DFT results

## TiTaB4 (space group P6/mmm)
r2SCAN results
compression modulus: 288 GPa

## Li2Sn3S4 (space group R-3m)
r²SCAN+rVV10 results
compression modulus: 53 GPa

## V7Mn8Si (space group R-3m)
r2SCAN results
compression modulus: 101 GPa

## MgPdTe (space group P-43m)
r²SCAN+rVV10 results
compression modulus: 79 GPa

## Lu2Fe3Co4B3 (space group P6/mmm)
r2SCAN results
compression modulus: 189 GPa

## Ta2Ni8Cu2Zn5Al3 (space group R-3m)
r2SCAN results
compression modulus: 171 GPa

## LiNbMoB6 (space group R3m)
r2SCAN results
compression modulus: 259 GPa

## AgBiTeSe (space group F-43m)
r²SCAN+rVV10 results
compression modulus: 60 GPa

## NdS2 (space group P21/c)
r²SCAN+rVV10 results
compression modulus: 84 GPa

## FeIr3 (space group I4/mmm)
r2SCAN results
compression modulus: 312 GPa

## Sr2N2S (space group P4_2/mmc)
r2SCAN results
compression modulus: 62 GPa

## RaOs2O6 (space group P-31m)
r2SCAN results
compression modulus: 99 GPa

## Ta2Co3Ni (space group R-3m)
r2SCAN results
compression modulus: 222 GPa

## aragonite CaCO3 (space group Pnma)
r2SCAN results
compression modulus: 77 GPa
expt.: bulk modulus = 64.8 GPa (aragonite, powder, K0' = 4, high-pressure X-ray diffraction)

## AgSnTe2 (space group R-3m)
r²SCAN+rVV10 results
compression modulus: 60 GPa

## MgPd4Pt35 (space group I4/m)
r2SCAN results
compression modulus: 259 GPa

## CsNdHgTe3 (space group Cmcm)
r²SCAN+rVV10 results
compression modulus: 21 GPa

## Ti4ZnN2 (space group Cmcm)
r2SCAN results
compression modulus: 193 GPa

## Li3YMn2Zr2N6 (space group Cm)
r2SCAN results
compression modulus: 140 GPa

## Hf4Pd (space group I4/mmm)
PBEsol results
compression modulus: 123 GPa

## Mg3MnFe4Mo4O16 (space group C2/m)
r²SCAN+U results
compression modulus: 176 GPa

## Li3FeO4 (space group Pmn2_1)
r²SCAN+U results
compression modulus: 67 GPa

## Ba2Sn2Te (space group I4/mmm)
r2SCAN results
compression modulus: 32 GPa

## Th2SbON (space group I-4m2)
r²SCAN+rVV10 results
compression modulus: 107 GPa